Calculated properties

- KSn2 (P63/mmc), r2SCAN structure: PBEsol + Boltzmann transport with a constant mean free path (remark: the same calculation in r2SCAN missed its lab check) Hall carrier concentration n_H at 295 K (from the magnitude of the mean R_H) 4.09 ×10²² cm⁻³, Hall mobility at 295 K normalized to a 1 nm mean free path 0.886 cm²/(V s)